Compound  Space group  Case  Theory  Remark  Smallest-magnitude principal value of the ²⁷Al hyperfine tensor [MHz]  Intermediate-magnitude principal value of the ²⁷Al hyperfine tensor [MHz]  Principal ²⁷Al hyperfine coupling of largest magnitude [MHz]
wurtzite AlN  P63mc  C on N's site next to Hf on Al's site, charge +1, spin 1/2, about C3v symmetry, nucleus: Al with 4 N at 1.89 Å, 4.26 Å from the atom with the most spin, mean of 6 alike  HSE06  the isotropic part lacks core polarization  -0.47  -0.76  1.06